AgAuI2 (No. 140), on the lattice of AgTlI2 | DFT (LDA) | density of states within about 0.2 eV of the Fermi level 0.850 states/eV per atom
orthorhombic PtSi (Pnma) | WC | density of states within about 0.2 eV of the Fermi level 0.223 states/eV per atom
NaIn2 (No. 227) | DFT-PBEsol | density of states within about 0.2 eV of the Fermi level 0.466 states/eV per atom | Drude plasma energy (mean over directions) 6.513 eV | resistivity times mean free path, ρλ (mean over directions) 11.91 10⁻¹⁶ Ω m²
InAuCuSn (No. 156) | DFT-r2SCAN | density of states within about 0.2 eV of the Fermi level 0.314 states/eV per atom | mean Fermi velocity 11.04 10⁵ m/s
TaPd2 (No. 71) | DFT (LDA) | density of states within about 0.2 eV of the Fermi level 0.578 states/eV per atom | mean Fermi velocity 5.415 10⁵ m/s
hafnium dichloride (No. 225) | DFT (LDA) | density of states within about 0.2 eV of the Fermi level 1.339 states/eV per atom | mean Fermi velocity 1.972 10⁵ m/s
AlB2-type niobium diboride (No. 191), at 6 GPa | DFT (LDA) | density of states within about 0.2 eV of the Fermi level 0.319 states/eV per atom | mean Fermi velocity 8.658 10⁵ m/s
sudburyite (palladium antimonide) (No. 194) | DFT-PBEsol | density of states within about 0.2 eV of the Fermi level 0.462 states/eV per atom | mean Fermi velocity 7.593 10⁵ m/s | Drude plasma energy (mean over directions) 6.779 eV | Drude plasma energy (in the basal plane) 6.853 eV | Drude plasma energy (along c) 6.630 eV | resistivity times mean free path, ρλ (mean over directions) 10.14 10⁻¹⁶ Ω m²
CsCl-type LiAg (Pm-3m), +2% biaxial strain in the (110) plane, other dimensions held | DFT (LDA) | density of states within about 0.2 eV of the Fermi level 0.295 states/eV per atom | mean Fermi velocity 10.06 10⁵ m/s | Drude plasma energy (mean over directions) 7.741 eV | resistivity times mean free path, ρλ (mean over directions) 9.118 10⁻¹⁶ Ω m² | energy relative to the unstrained cell 3.811 meV/atom | mean in-plane stress, positive in tension 2.317 GPa
perovskite-type Sc3BIn | optB88-vdW | density of states within about 0.2 eV of the Fermi level 1.088 states/eV per atom
Zr2CP (P-3m1) | DFT (LDA) | density of states within about 0.2 eV of the Fermi level 0.575 states/eV per atom | mean Fermi velocity 3.243 10⁵ m/s
TaNbCN (No. 25) | DFT-PBEsol | density of states within about 0.2 eV of the Fermi level 0.527 states/eV per atom | mean Fermi velocity 3.725 10⁵ m/s | shear modulus (Hill average) 196.2 GPa | Young's modulus (Hill average) 489.3 GPa | Drude plasma energy (mean over directions) 4.599 eV | resistivity times mean free path, ρλ (mean over directions) 10.01 10⁻¹⁶ Ω m²
CoTi2 (No. 225) | PW91 | density of states within about 0.2 eV of the Fermi level 0.948 states/eV per atom | mean Fermi velocity 2.813 10⁵ m/s
TiMo3 (P2/m), on the lattice of WMo3 | DFT-r2SCAN | density of states within about 0.2 eV of the Fermi level 0.838 states/eV per atom | mean Fermi velocity 4.324 10⁵ m/s | Drude plasma energy (mean over directions) 6.327 eV | resistivity times mean free path, ρλ (mean over directions) 7.475 10⁻¹⁶ Ω m²
B2 ScCu (No. 221) | DFT-r2SCAN | density of states within about 0.2 eV of the Fermi level 0.630 states/eV per atom | Drude plasma energy (mean over directions) 5.534 eV | resistivity times mean free path, ρλ (mean over directions) 9.401 10⁻¹⁶ Ω m²
LaPd2As2 (No. 139) | revPBE | density of states within about 0.2 eV of the Fermi level 0.329 states/eV per atom
CaAl2Ga2 (P-3m1) | DFT-PBE | density of states within about 0.2 eV of the Fermi level 0.462 states/eV per atom
HfTaCN (No. 123), on the lattice of TiTaCN | DFT-PBEsol | density of states within about 0.2 eV of the Fermi level 0.269 states/eV per atom | mean Fermi velocity 10.04 10⁵ m/s | Drude plasma energy (mean over directions) 8.452 eV | Drude plasma energy (in the basal plane) 8.272 eV | Drude plasma energy (along c) 8.802 eV | resistivity times mean free path, ρλ (mean over directions) 7.007 10⁻¹⁶ Ω m²
hcp yttrium (No. 194), at 2 GPa | DFT (LDA) | density of states within about 0.2 eV of the Fermi level 1.840 states/eV per atom | mean Fermi velocity 2.664 10⁵ m/s
Nb2AlC MAX phase (P63/mmc), at 2 GPa | WC | density of states within about 0.2 eV of the Fermi level 0.390 states/eV per atom
ZrRuNb2N4 (No. 187) | DFT-PBEsol | density of states within about 0.2 eV of the Fermi level 0.472 states/eV per atom
WVC2 (No. 25) | revPBE | density of states within about 0.2 eV of the Fermi level 0.726 states/eV per atom | mean Fermi velocity 2.946 10⁵ m/s
TaC2 (No. 191) | DFT-r2SCAN | density of states within about 0.2 eV of the Fermi level 0.427 states/eV per atom | mean Fermi velocity 7.946 10⁵ m/s | Drude plasma energy (mean over directions) 10.03 eV | Drude plasma energy (in the basal plane) 10.14 eV | Drude plasma energy (along c) 9.819 eV | resistivity times mean free path, ρλ (mean over directions) 4.639 10⁻¹⁶ Ω m²
SnSi3 (P3m1), on the lattice of GeSi3 | revPBE | density of states within about 0.2 eV of the Fermi level 0.112 states/eV per atom